| compound | case | theory | remark | result |
|---|---|---|---|---|
| gas-phase dissociation Y(NMe2)2(OH)⁻ → Y(NMe2)2⁻ + OH | - | ωB97M-V//ωB97X-D3(BJ) | not checked against measurements | D(0 K) 4.97 eV |
| CH3CHOH adsorbed on Ru(0001) precovered with 0.6 cymene per nm² | 1.59 nm² cell, cymene: p-cymene | rev-vdW-DF2 | - | net charge of the adsorbed species by Bader analysis -0.26 e; ΔΦ_ads -0.20 eV; highest unscaled harmonic adsorbate frequency ω_max 3434 cm⁻¹ |
| amorphous 3:1:2 indium-gallium-zinc oxide | Ga atom (bonded to 4 O; 3.77 Å from the defect) at interstitial H (charge -1; as H on metal; nearest metals Zn at 1.6 Å, Zn at 1.8 Å, Zn at 3.0 Å, Zn at 3.6 Å and Ga at 3.7 Å) | LAK on r2SCAN geometries | such values missed their lab check; a learned potential made the glass; usually not the lowest form at this charge; includes a lasting rearrangement of the glass | ⁷¹Ga QCC (C_Q) 12.0 MHz |
| otherwise H-saturated Ge(001)(2×1) | reaction I* + H* → HI(g) (recombinative desorption) at neighbouring atoms of two dimers in one row (Ge-I and Sn-H), 2.56 nm² cell | rev-vdW-DF2//r2SCAN+rVV10 | not checked against measurements | reaction energy with products at infinite separation 1.82 eV |